We ran r²SCAN on La4H7 (space group P-43m) and found that its E_form is -0.7 eV per atom. When HgPt (space group C2/m, #12) is calculated with r²SCAN, the density is 16.78 g cm⁻³, the formation energy ΔE_cp relative to the most competing phases is 97 meV/atom, the cohesive energy is 3.09 eV per atom and the density of states at the Fermi energy is 0.45 per eV per atom. We ran r²SCAN on a (001)-oriented NiCoB surface (space group Pnma, #62) and found that its WF is 4.6 eV. We ran r2SCAN+U on Ti5LiK4F20 (space group Cmmm, #65) and found that its density is 3.37 g cm⁻³ and its formation energy ΔE_cp relative to the most competing phases is 48 meV/atom. We ran r2SCAN+rVV10 on Ge2Se5 (space group P2/c, #13) and found that its density is 4.43 g cm⁻³, its formation energy ΔE_cp relative to the most competing phases is 69 meV/atom and its cohesive energy is 3.28 eV per atom. We ran r²SCAN on Li16FeTi6NbSi8O41 (space group Pm, #6) and found that its density is 3.20 g cm⁻³, its formation energy ΔE_cp relative to the most competing phases is 26 meV/atom and its cohesive energy is 5.79 eV per atom. When TaCo7O12 (space group P1, #1) is calculated with r2SCAN+U, the B_0 is 200 GPa. When AlMoB2O6 (space group R-3, #148) (double counting: following, bands: r2scan, kelvin: 600) is calculated with r2SCAN+DMFT at 600 K, the DMFT magnetic-ion character of the band-edge states (lesser of the two edge values, 0 if there is no gap or a broad band defines it) is 86 %. When UGd2O6 (space group Immm, #71) is calculated with r²SCAN, the magnetization M is 0.0 μ_B/atom. When Ni4Co5MgY2 (space group R3m, #160) is calculated with r²SCAN, the E_form is -0.2 eV per atom. When Mo2Ti2ZrN5 (space group C2/m, #12) is calculated with r²SCAN, the B_0 is 280 GPa. When SrAg2O2 (space group I41/amd) is calculated with r²SCAN, the density is 6.68 g cm⁻³ and the cohesive energy is 3.92 eV per atom. When VMg2Se4F (space group C2/m, #12) is calculated with r2SCAN+rVV10, the E_form is -1.4 eV per atom. We ran r2SCAN+rVV10 on NbAgSiS4 (space group P-1, #2) and found that its maximum magnetic moment on an individual atom is 0.20 Bohr magnetons, its saturation magnetization is 0.00 T, its spin polarization ratio at the Fermi energy (absolute value) is 0.00 % and its ferromagnetic stabilization energy relative to the lowest competing magnetic order is -5 meV per magnetic atom. When PdFeW2 (space group Cmme, #67) is calculated with r²SCAN, the V/N is 15 A^3/atom. When YMgCo2 (space group P2/m) is calculated with r²SCAN, the elastic shear modulus is 38 GPa and the tensile modulus is 98 GPa. We ran r²SCAN on V6SbP (space group Pmna) and found that its magnetization M is 0.0 μ_B/atom. When a (130)-oriented FeNa3As2 surface (space group Ibam, #72) is calculated with r²SCAN, the surface energy is 0.5 J m⁻². We ran r²SCAN on AlPd9Ni2Te2 (space group P4/mmm, #123) and found that its density is 9.86 g cm⁻³, its formation energy ΔE_cp relative to the most competing phases is 49 meV/atom, its cohesive energy is 4.18 eV per atom and its density of states at the Fermi energy is 0.30 per eV per atom. When a (0001)-oriented Zr3CsF13 surface (space group R-3m, #166) is calculated with r2SCAN+rVV10, the ionization potential is 7.3 eV. When Tl2TeO6 (space group P321) (gap: HSE06, wavelength: 589, thickness: 500) is calculated with an independent-particle absorption spectrum (r2SCAN+rVV10, shifted to HSE06's gap), the computed optical absorption edge minus bandgap is 0.76 eV, the 589 nm refractive index is 2.43 and the Δn(589 nm) is 0.009. We ran r²SCAN on nitratine (nitrate of soda) and found that its density is 2.32 g cm⁻³, its formation energy ΔE_cp relative to the most competing phases is -249 meV/atom and its cohesive energy is 3.88 eV per atom. Experimentally, it has a density of 2.257 g/cm³ (G0_1 type) and a cohesive energy of 1795.4 kJ/mol, or 3.7216 eV per atom (298 K). When Ge3WN4 (space group P-1, #2) is calculated with r²SCAN, the V/N is 13 A^3/atom. We ran r²SCAN on InPd2F7 (space group P2/m, #10) and found that its density is 4.99 g cm⁻³, its formation energy ΔE_cp relative to the most competing phases is 92 meV/atom, its cohesive energy is 3.55 eV per atom and its density of states at the Fermi energy is 0.11 per eV per atom.